Calculated properties

* In$_2$Zr$_3$Te$_6$ (space group C2/m): r²SCAN+rVV10 reflectance (450 nm) 35 %, reflectance (550 nm) 35 %, reflectance (633 nm) 39 %, reflectance (650 nm) 40 %
* V$_4$AlSiC$_2$ (space group P-6m2): r²SCAN interband ε2 (3 eV) 13, interband ε2 (5 eV) 15
* Mg$_4$Ga$_2$Al$_5$ (space group P2/m): r²SCAN volume 18 Å³/atom
* Ca$_3$Mg$_7$Ga$_4$ (space group C2/m): r²SCAN states at the Fermi level per eV per atom of its element (Ca 3d) 0.46, states at the Fermi level per eV per atom of its element (Ga 4s) 0.020, states at the Fermi level per eV per atom of its element (Ga 4p) 0.74
* V$_6$PdSn (space group Pm-3): r²SCAN largest spin moment within a sphere 1.11 μB
* LiCeSn$_2$ (space group Cmcm): r²SCAN field gradient Vzz (Li) 0.03 ×10²¹ V/m²
* N3SO2F (space group Cc): HSE calculated band gap 6.1 eV
* NiRh4 (space group Immm): r²SCAN net magnetic moment 0.4 μB/atom